First-principles data

| compound | symmetry | system | functional | surface energy per unit area [J m-2] |
|---|---|---|---|---|
| monoclinic Pb2PtHfSn2O12 | P2/c | (11-3)-oriented surface | r2SCAN | 1.20 |
| tetragonal Na3CrO4 | P-42m | (221)-oriented surface | r2SCAN | 0.65 |
| rhombohedral Ti3ON | R3c | (11-23)-oriented surface | r2SCAN+rVV10 | 2.24 |
| CaO2 | Pa-3 | (100) surface | r2SCAN+rVV10 | 0.86 |